Simulation summary

* monoclinic Au2Cs3P2Rb (Pm, monoclinic): rev-vdW-DF2 volume 34 Å³/atom
* wolframite-type GaTaO4 (P2/c): PBEsol+U volume 11 Å³/atom
* triclinic In2P2S2SeTe5 (P1, triclinic): PBEsol volume 30 Å³/atom
* tetragonal BCo2GeLu (I4mm, tetragonal): LDA volume 12 Å³/atom